the gas-phase protolysis Ru(MeCp)2 + HI → Ru(MeCp)I + MeCpH, MeCpH: 1-methylcyclopentadiene; transition-state theory with Eckart tunneling on ωB97M-V//ωB97X-D3(BJ) (remark: this method missed its lab check on rates); log10 of the reaction probability per collision (100 °C, high-pressure limit) -20.4; log10 of the reaction probability per collision (200 °C, high-pressure limit) -16.2; log10 of the reaction probability per collision (300 °C, high-pressure limit) -14.0; log10 of the reaction probability per collision (400 °C, high-pressure limit) -12.5